Calculated properties

1. theta-aluminum(III) oxide, oxygen–aluminum divacancy, charge +1, spin 1, on the Al site with 4 O at a mean 1.77 Å and the O site with 3 Al at a mean 1.83 Å, about C1 symmetry, nucleus: Al with 4 O at 1.75 to 1.79 Å, 3.41 Å from the atom with the most spin: DD-PBE0 on HSE06 geometries (remark: the isotropic part lacks core polarization) isotropic ²⁷Al hyperfine coupling a -8.41 MHz, axial ²⁷Al hyperfine coupling b (A∥ = a + 2b) -0.32 MHz
2. wurtzite AlN (P63mc), Si on N's site, charge +2, spin 3/2, about C3v symmetry, nucleus: Al with 4 N at 1.86 to 1.90 Å, 4.9 Å from the atom with the most spin, mean of 6 alike: HSE06 (remark: the isotropic part lacks core polarization) isotropic ²⁷Al hyperfine coupling a 2.24 MHz, axial ²⁷Al hyperfine coupling b (A∥ = a + 2b) 0.58 MHz